First-principles data

| formula | space group | theory | result |
|---|---|---|---|
| Ag6 Au1 Li1 Pt4 | I4/mmm | DFT (r2SCAN) | shear modulus (VRH average) 40.89 GPa; Young's modulus (Voigt–Reuss–Hill average) 111.6 GPa; elastic stiffness coefficient c$_{11}$ 174.3 GPa; elastic stiffness coefficient c$_{12}$ 131.1 GPa; elastic stiffness coefficient c$_{13}$ 116.0 GPa; elastic stiffness coefficient c$_{33}$ 168.9 GPa |
| Ag1 Cu3 Nb8 | I4mm | PET-OMAD-S (machine-learned potential) | shear modulus (VRH average) 36.95 GPa; Young's modulus (Voigt–Reuss–Hill average) 102.7 GPa; highest Gamma-point phonon wavenumber of the calculated cell 224.0 cm⁻¹; E$_{mix}$ (ref. Nb$_2$Cu and Nb$_2$Ag, both P4/nmm) 13.09 meV per atom; Poisson's ratio ν$_H$ in the Hill approximation 0.389; polycrystalline longitudinal elastic wave velocity v$_l$ 4.769 km/s |
| GeInSbSe | P3m1 | rev-vdW-DF2 | shear modulus (VRH average) 17.36 GPa; Young's modulus (Voigt–Reuss–Hill average) 43.53 GPa; elastic stiffness coefficient c$_{11}$ 75.11 GPa; elastic stiffness coefficient c$_{12}$ 19.47 GPa; elastic stiffness coefficient c$_{13}$ 19.57 GPa; elastic stiffness coefficient c$_{33}$ 28.14 GPa |
| Mg1 Ni1 Si1 | P4/nmm | PET-OMAD-S (machine-learned potential) | shear modulus (VRH average) 35.78 GPa; Young's modulus (Voigt–Reuss–Hill average) 94.65 GPa; elastic stiffness coefficient c$_{11}$ 148.1 GPa; elastic stiffness coefficient c$_{12}$ 37.33 GPa; elastic stiffness coefficient c$_{13}$ 71.08 GPa; elastic stiffness coefficient c$_{33}$ 152.8 GPa |
| Cd1 Mg2 O4 Zn1 | R$\bar{3}$m | DFT (PBEsol) | shear modulus (VRH average) 76.34 GPa; Young's modulus (Voigt–Reuss–Hill average) 197.8 GPa; elastic stiffness coefficient c$_{11}$ 271.7 GPa; elastic stiffness coefficient c$_{12}$ 106.4 GPa; elastic stiffness coefficient c$_{13}$ 98.75 GPa |
| BaAu2PbTe4 | I222 | PET-MAD-S 1.6 (machine-learned potential) | shear modulus (VRH average) 8.97 GPa; Young's modulus (Voigt–Reuss–Hill average) 24.15 GPa; Poisson's ratio ν$_H$ in the Hill approximation 0.346; polycrystalline longitudinal elastic wave velocity v$_l$ 2.264 km/s; aggregate shear-wave velocity V$_S$ 1.100 km/s; θ$_D$ from elastic constants 112.5 K |
| Ag1 Na1 S1 | Cmme | DFT-LDA | shear modulus (VRH average) 6.08 GPa; Young's modulus (Voigt–Reuss–Hill average) 17.22 GPa; Poisson's ratio ν$_H$ in the Hill approximation 0.417; polycrystalline longitudinal elastic wave velocity v$_l$ 3.265 km/s; aggregate shear-wave velocity V$_S$ 1.232 km/s |
| Ta3 Ti1 W2 | P4/mmm | PET-OMat-S (machine-learned potential) | shear modulus (VRH average) 48.18 GPa; Young's modulus (Voigt–Reuss–Hill average) 133.2 GPa; elastic stiffness coefficient c$_{11}$ 274.1 GPa; elastic stiffness coefficient c$_{12}$ 152.8 GPa; elastic stiffness coefficient c$_{13}$ 148.9 GPa; elastic stiffness coefficient c$_{33}$ 252.3 GPa |
| Ag1 Cu1 La2 Mg2 P4 | Cm | PET-OMAD-S (machine-learned potential) | shear modulus (VRH average) 36.64 GPa; Young's modulus (Voigt–Reuss–Hill average) 94.64 GPa; highest Gamma-point phonon wavenumber of the calculated cell 345.9 cm⁻¹; E$_{mix}$ (ref. MgLaCuP$_2$ and MgLaAgP$_2$, both P3m1) -0.802 meV per atom; Poisson's ratio ν$_H$ in the Hill approximation 0.291; polycrystalline longitudinal elastic wave velocity v$_l$ 4.986 km/s |
| PbMg4Te3Se2 | C2/m | PET-OMAD-S (machine-learned potential) | shear modulus (VRH average) 31.16 GPa; Young's modulus (Voigt–Reuss–Hill average) 77.48 GPa; highest Gamma-point phonon wavenumber of the calculated cell 239.4 cm⁻¹; Poisson's ratio ν$_H$ in the Hill approximation 0.243; polycrystalline longitudinal elastic wave velocity v$_l$ 4.041 km/s; aggregate shear-wave velocity V$_S$ 2.353 km/s |
| scheelite-type LuVO4 | I41/a | PET-OMAD-S (machine-learned potential) | shear modulus (VRH average) 49.21 GPa; Young's modulus (Voigt–Reuss–Hill average) 128.7 GPa; elastic stiffness coefficient c$_{11}$ 185.4 GPa; elastic stiffness coefficient c$_{12}$ 66.05 GPa; elastic stiffness coefficient c$_{13}$ 78.15 GPa; elastic stiffness coefficient c$_{33}$ 189.0 GPa |
| Br1 Cd1 Cl2 K1 | P4/mmm | PET-MAD-S 1.6 (machine-learned potential) | shear modulus (VRH average) 14.31 GPa; Young's modulus (Voigt–Reuss–Hill average) 37.47 GPa; elastic stiffness coefficient c$_{11}$ 62.94 GPa; elastic stiffness coefficient c$_{12}$ 19.90 GPa; elastic stiffness coefficient c$_{13}$ 17.70 GPa; elastic stiffness coefficient c$_{33}$ 58.69 GPa |
| Ca1 O2 Tl2 | R$\bar{3}$m | rev-vdW-DF2 | shear modulus (VRH average) 20.64 GPa; Young's modulus (Voigt–Reuss–Hill average) 52.43 GPa; elastic stiffness coefficient c$_{11}$ 102.4 GPa; elastic stiffness coefficient c$_{12}$ 33.33 GPa; elastic stiffness coefficient c$_{13}$ 17.34 GPa |
| Ir2 Mg1 | Fd$\bar{3}$m | MACE-MPA-0 (machine-learned potential) | shear modulus (VRH average) 57.72 GPa; Young's modulus (Voigt–Reuss–Hill average) 156.1 GPa; elastic stiffness coefficient c$_{11}$ 229.0 GPa; elastic stiffness coefficient c$_{12}$ 148.8 GPa; elastic stiffness coefficient c$_{44}$ 73.70 GPa; Poisson's ratio ν$_H$ in the Hill approximation 0.352 |
| La3 Sb2 Te1 | P$\bar{3}$m1 | SevenNet-0 (machine-learned potential) | shear modulus (VRH average) 22.06 GPa; Young's modulus (Voigt–Reuss–Hill average) 58.17 GPa; elastic stiffness coefficient c$_{11}$ 84.34 GPa; elastic stiffness coefficient c$_{12}$ 35.55 GPa; elastic stiffness coefficient c$_{13}$ 43.91 GPa; elastic stiffness coefficient c$_{33}$ 65.90 GPa |
| H1 Na1 Sn1 | P2$_1$/m | PBEsol+SOC | shear modulus (VRH average) 12.35 GPa; Young's modulus (Voigt–Reuss–Hill average) 30.80 GPa; Poisson's ratio ν$_H$ in the Hill approximation 0.247; polycrystalline longitudinal elastic wave velocity v$_l$ 3.120 km/s; aggregate shear-wave velocity V$_S$ 1.808 km/s; θ$_D$ from elastic constants 216.8 K |
| Au2 Cu3 | R$\bar{3}$m | EAM (force field) | shear modulus (VRH average) 36.03 GPa; Young's modulus (Voigt–Reuss–Hill average) 99.01 GPa; elastic stiffness coefficient c$_{11}$ 193.3 GPa; elastic stiffness coefficient c$_{12}$ 106.6 GPa; elastic stiffness coefficient c$_{13}$ 95.08 GPa; elastic stiffness coefficient c$_{33}$ 200.4 GPa |
| CsGaAsH | P3m1 | DFT (PBEsol) | shear modulus (VRH average) 21.56 GPa; Young's modulus (Voigt–Reuss–Hill average) 53.46 GPa; elastic stiffness coefficient c$_{11}$ 79.85 GPa; elastic stiffness coefficient c$_{12}$ 22.13 GPa; elastic stiffness coefficient c$_{13}$ 18.46 GPa |
| Nb4 Ti1 | C2/m | PET-OMat-S (machine-learned potential) | shear modulus (VRH average) 21.69 GPa; Young's modulus (Voigt–Reuss–Hill average) 62.13 GPa; Poisson's ratio ν$_H$ in the Hill approximation 0.432; polycrystalline longitudinal elastic wave velocity v$_l$ 4.861 km/s; aggregate shear-wave velocity V$_S$ 1.677 km/s; θ$_D$ from elastic constants 216.3 K |
| Cs4 Cu1 K1 O2 Se1 | P4/mmm | MACE-MPA-0+D3(BJ) (machine-learned potential) | shear modulus (VRH average) 10.57 GPa; Young's modulus (Voigt–Reuss–Hill average) 27.67 GPa; elastic stiffness coefficient c$_{11}$ 43.08 GPa; elastic stiffness coefficient c$_{12}$ 10.86 GPa; elastic stiffness coefficient c$_{13}$ 13.36 GPa; elastic stiffness coefficient c$_{33}$ 59.18 GPa |
| As2 La4 Ni4 P1 Sb1 | Imm2 | MACE-MPA-0 (machine-learned potential) | shear modulus (VRH average) 41.07 GPa; Young's modulus (Voigt–Reuss–Hill average) 106.7 GPa; highest Gamma-point phonon wavenumber of the calculated cell 316.5 cm⁻¹; Poisson's ratio ν$_H$ in the Hill approximation 0.299; polycrystalline longitudinal elastic wave velocity v$_l$ 4.473 km/s; aggregate shear-wave velocity V$_S$ 2.394 km/s |
| Al1 In1 Se2 Sr1 Te2 | Pnc2 | PET-MAD-S 1.6 (machine-learned potential) | shear modulus (VRH average) 14.98 GPa; Young's modulus (Voigt–Reuss–Hill average) 37.75 GPa; highest Gamma-point phonon wavenumber of the calculated cell 363.2 cm⁻¹; E$_{mix}$ (ref. SrInAlTe$_4$ and SrInAlSe$_4$, both P4/nbm) 21.50 meV per atom; Poisson's ratio ν$_H$ in the Hill approximation 0.260; polycrystalline longitudinal elastic wave velocity v$_l$ 3.127 km/s |
| Ge5 S1 Se2 Te2 | R$\bar{3}$m | DFT (PBEsol) | shear modulus (VRH average) 47.65 GPa; Young's modulus (Voigt–Reuss–Hill average) 114.0 GPa; elastic stiffness coefficient c$_{11}$ 122.1 GPa; elastic stiffness coefficient c$_{12}$ 26.32 GPa; elastic stiffness coefficient c$_{13}$ 41.24 GPa; elastic stiffness coefficient c$_{33}$ 101.9 GPa |
| Al2 B4 N3 P3 | C222 | DFT (PBEsol) | shear modulus (VRH average) 113.4 GPa; Young's modulus (Voigt–Reuss–Hill average) 282.9 GPa; Poisson's ratio ν$_H$ in the Hill approximation 0.247; polycrystalline longitudinal elastic wave velocity v$_l$ 10.31 km/s; aggregate shear-wave velocity V$_S$ 5.980 km/s |
| Bi4 Cd1 In4 S1 | R3m | DFT (PBEsol) | shear modulus (VRH average) 13.84 GPa; Young's modulus (Voigt–Reuss–Hill average) 36.93 GPa; elastic stiffness coefficient c$_{11}$ 58.12 GPa; elastic stiffness coefficient c$_{12}$ 28.56 GPa; elastic stiffness coefficient c$_{13}$ 24.43 GPa; elastic stiffness coefficient c$_{33}$ 63.26 GPa |
| Cs2 Sb2 Sn1 | Ibam | PET-OMAD-S (machine-learned potential) | shear modulus (VRH average) 5.39 GPa; Young's modulus (Voigt–Reuss–Hill average) 14.20 GPa; Poisson's ratio ν$_H$ in the Hill approximation 0.318; polycrystalline longitudinal elastic wave velocity v$_l$ 2.100 km/s; aggregate shear-wave velocity V$_S$ 1.085 km/s; θ$_D$ from elastic constants 101.3 K |
| Bi1 Mg2 Na3 O6 | C2/m | MACE-MPA-0 (machine-learned potential) | shear modulus (VRH average) 57.25 GPa; Young's modulus (Voigt–Reuss–Hill average) 140.6 GPa; Poisson's ratio ν$_H$ in the Hill approximation 0.228; polycrystalline longitudinal elastic wave velocity v$_l$ 5.808 km/s; aggregate shear-wave velocity V$_S$ 3.446 km/s; θ$_D$ from elastic constants 494.5 K |
| Y6NbS12 | R-3 | MACE-MPA-0 (machine-learned potential) | shear modulus (VRH average) 15.96 GPa; Young's modulus (Voigt–Reuss–Hill average) 43.87 GPa; elastic stiffness coefficient c$_{11}$ 80.59 GPa; elastic stiffness coefficient c$_{12}$ 55.35 GPa; elastic stiffness coefficient c$_{13}$ 41.24 GPa; elastic stiffness coefficient c$_{33}$ 87.97 GPa |
| Ba2 La4 O9 Sr1 | R3 | MACE-MPA-0 (machine-learned potential) | shear modulus (VRH average) 28.82 GPa; Young's modulus (Voigt–Reuss–Hill average) 77.76 GPa; elastic stiffness coefficient c$_{11}$ 140.7 GPa; elastic stiffness coefficient c$_{12}$ 75.58 GPa; elastic stiffness coefficient c$_{13}$ 47.36 GPa; elastic stiffness coefficient c$_{33}$ 152.2 GPa |
| Cd1 Cl6 K1 Tl1 | P312 | DFT (PBEsol) | shear modulus (VRH average) 6.03 GPa; Young's modulus (Voigt–Reuss–Hill average) 16.02 GPa; elastic stiffness coefficient c$_{11}$ 34.23 GPa; elastic stiffness coefficient c$_{12}$ 19.18 GPa; elastic stiffness coefficient c$_{13}$ 10.54 GPa |
| chromatite (calcium chromate(VI)) | - | DFT (r2SCAN) | shear modulus (VRH average) 30.41 GPa; Young's modulus (Voigt–Reuss–Hill average) 80.98 GPa; elastic stiffness coefficient c$_{11}$ 152.0 GPa; elastic stiffness coefficient c$_{12}$ 22.96 GPa; elastic stiffness coefficient c$_{13}$ 47.75 GPa; elastic stiffness coefficient c$_{33}$ 192.6 GPa |
| dicalcium germanate (Ca$_2$GeO$_4$) | Ama2 | rigid-ion Morse (force field) | shear modulus (VRH average) 32.45 GPa; Young's modulus (Voigt–Reuss–Hill average) 85.31 GPa; Poisson's ratio ν$_H$ in the Hill approximation 0.314; polycrystalline longitudinal elastic wave velocity v$_l$ 5.633 km/s; aggregate shear-wave velocity V$_S$ 2.931 km/s; θ$_D$ from elastic constants 409.0 K |